Calculated properties

SrSiVSbO8 (P3) | DFT (r2SCAN) | cell volume per atom 13.1 Å3/atom
CoAuAgIn (I-4m2), at 3 GPa | PET-OMat-S (machine-learned potential) | cell volume per atom 16.5 Å3/atom
Y3Cu4Ge4 (Immm), -1.5% uniaxial strain along [001] | DFT (PBEsol) | cell volume per atom 16.9 Å3/atom
Sr3Ta2TiO9 (P-3m1), -2.4% uniaxial strain along [11-20] | hybrid DFT (HSE06) | cell volume per atom 12.6 Å3/atom